First-principles data

Calculations on bis(N,N'-diisopropylacetamidinato)cobalt adsorbed on bare Cu(111) (undissociated, 0.67 molecules/nm²) with rev-vdW-DF2 (remark: partly dissociated, with a bond stretched by over 18%) yield a shortest bond from adsorbate Co to surface Cu of 2.47 Å.